{"compound": "Mn-Fe-Ni compound MnFeNi₂", "space_group": "P4/mmm, tetragonal", "method": "PBEsol", "average DOS within approximately ±0.4 eV of the Fermi level [states/eV per atom]": 1.022, "largest local magnetic moment (spin contribution) [μB]": 2.771}
{"compound": "Nb-Ir compound Nb₈Ir", "space_group": "Fmmm, orthorhombic", "system": "(001) facet, slab thickness = 13.7 Å", "method": "PBEsol", "average DOS within approximately ±0.2 eV of the Fermi level [states/eV per atom]": 0.922}
{"compound": "MnFe2Pd3Ni3", "space_group": "R32", "method": "PBEsol", "formation enthalpy [eV per atom]": 0.0}
{"compound": "magnesium bismuth telluride MgBi₂Te₄", "space_group": "R-3m, rhombohedral", "system": "atomically thin sheet, layer number N = 1", "method": "r2SCAN+rVV10", "remark": "doubtful", "electron effective mass [m_0]": 0.12}
{"compound": "barium lanthanum titanium oxide Ba₂LaTi₂O₇", "space_group": "I4/mmm, tetragonal", "method": "HSE12", "average DOS within approximately ±0.4 eV of the Fermi level [states/eV per atom]": 0.186}
{"compound": "BaYPt2P2", "space_group": "P-3m1", "system": "(11-20) surface, 6.2 Å film", "method": "WC", "E_vac − EF [eV]": 3.3}
{"compound": "AlGa₂NP₂", "space_group": "I-4m2, tetragonal", "system": "In dopant on an Al site (In_Al), 1 out of 5", "method": "HSE06", "calculated widest band gap in the vicinity of the Fermi level [eV]": 1.387, "calculated energy gap between occupied and unoccupied states [eV]": 1.387}
{"compound": "TiCuSn4", "space_group": "P4/mcc", "system": "Zr substituting for Ti, 1 in 4", "method": "r2SCAN", "substitutional energy [eV]": 0.0}
{"compound": "Co-Pt compound Co₂Pt", "system": "thin (001)-oriented layer, about 11 Å thick, with rhodium in place of the outermost cobalt", "method": "HISS", "remark": "doubtful: the cells may be in different spin or electronic states, so their differences needn't come from the stated change", "average DOS within approximately ±0.2 eV of the Fermi level [states/eV per atom]": 0.274, "spin polarization around the Fermi energy [%]": -31.02, "largest local magnetic moment (spin contribution) [μB]": 2.315}
{"compound": "Ba-Cu-Ga compound Ba₈CuGa₂", "space_group": "C2/m, monoclinic", "method": "r2SCAN", "V/N [Å³/atom]": 43}
{"compound": "Mg4SiGeO8", "space_group": "P3m1", "method": "PBEsol0", "V/N [Å³/atom]": 10}
{"compound": "PtAu4Ag", "space_group": "Cmc21", "method": "r2SCAN", "lattice parameter along the a axis [Å]": 2.877, "lattice constant b [Å]": 14.87, "c-axis lattice parameter [Å]": 9.571}
{"compound": "W-Rh compound WRh₃", "space_group": "Pmmn, orthorhombic", "system": "(100) facet, slab thickness = 10.8 Å", "method": "SevenNet-l3i5 (machine-learned potential)", "surface energy γ [J/m2]": 1.8}
{"compound": "Ca-Cu compound Ca₃Cu₄", "space_group": "R-3, rhombohedral", "system": "Au dopant on a Cu site (Au_Cu) (site 1 of 3), 1 out of 16", "method": "PBEsol", "substitutional energy [eV]": -1.4}
{"compound": "Cu₂UP₂O₁₀", "space_group": "C2/m, monoclinic", "method": "TM", "largest local magnetic moment (spin contribution) [μB]": 0.670}
{"compound": "Ba2SrB2O6", "space_group": "C2/m", "system": "(100) surface, 8.5 Å film", "method": "r2SCAN+D3(BJ)", "ionization potential (IP) [eV]": 4.1}